AuHSe (P-1, no. 2) was studied in rev-vdW-DF2 (remark: without LO-TO splitting), where its highest phonon wavenumber at q = 0 (without LO–TO splitting) equals 4207 cm-1.
Within GGA-PBEsol, Al3PBi2 (P4/mmm) (remark: without LO-TO splitting) is found to have a highest phonon wavenumber at q = 0 (without LO–TO splitting) of 294 cm-1.
Within GGA-PBEsol, ZnPb3S4 (P-43m, no. 215) (remark: without LO-TO splitting) is found to have a highest phonon wavenumber at q = 0 (without LO–TO splitting) of 274 cm-1.
Within MACE-MPA-0 (machine-learned potential), IrCuAl (Imma) (remark: without LO-TO splitting) is found to have a highest phonon wavenumber at q = 0 (without LO–TO splitting) of 410 cm-1.
Zn4MgS4Te (Imm2, no. 44) was studied in PET-OMat-S (machine-learned potential) (remark: without LO-TO splitting), where its highest phonon wavenumber at q = 0 (without LO–TO splitting) equals 357 cm-1.
AlZn2Y4 (R-3m, no. 166) was studied in HSE (remark: without LO-TO splitting), where its highest phonon wavenumber at q = 0 (without LO–TO splitting) equals 243 cm-1.
Within GGA-PBEsol, TiZrSi2Se2 (P4mm, no. 99) (remark: without LO-TO splitting) is found to have a highest phonon wavenumber at q = 0 (without LO–TO splitting) of 362 cm-1.
ordered Zn0.5Cd0.5P4 (P-1, no. 2) was studied in PET-MAD-S 1.6 (machine-learned potential) (remark: without LO-TO splitting), where its highest phonon wavenumber at q = 0 (without LO–TO splitting) equals 462 cm-1.
In3Zn5La2 (P-4m2, no. 115) was studied in GGA-PBEsol (remark: without LO-TO splitting), where its highest phonon wavenumber at q = 0 (without LO–TO splitting) equals 209 cm-1.
Within r2SCAN+D3(BJ), C3H6NSb (C2/c, no. 15) (at a pressure of 3 GPa) (remark: without LO-TO splitting) is found to have a highest phonon wavenumber at q = 0 (without LO–TO splitting) of 3206 cm-1.
Within GGA-PBEsol, Ca2AuP (R3m) (remark: without LO-TO splitting) is found to have a highest phonon wavenumber at q = 0 (without LO–TO splitting) of 266 cm-1.
Within GGA-PBEsol, In5LiLa (P4/mmm, no. 123) (remark: without LO-TO splitting) is found to have a highest phonon wavenumber at q = 0 (without LO–TO splitting) of 361 cm-1.
HfZrSi (I4/mmm, no. 139) was studied in PET-OMat-S (machine-learned potential) (remark: without LO-TO splitting), where its highest phonon wavenumber at q = 0 (without LO–TO splitting) equals 315 cm-1.
ordered Cs0.5K2.5As (P3m1, no. 156) was studied in PET-OMAD-S (machine-learned potential) (remark: without LO-TO splitting), where its highest phonon wavenumber at q = 0 (without LO–TO splitting) equals 136 cm-1.
Within SevenNet-0+D3(BJ) (machine-learned potential), ordered Mg0.2Hg0.8S (P3m1, no. 156) (P3m1 site ordering, fraction of unlike pairs = 20%) (remark: without LO-TO splitting) is found to have a highest phonon wavenumber at q = 0 (without LO–TO splitting) of 334 cm-1.
Within GGA-PBEsol, InRuTaSc (P4mm, no. 99) (remark: without LO-TO splitting) is found to have a highest phonon wavenumber at q = 0 (without LO–TO splitting) of 225 cm-1.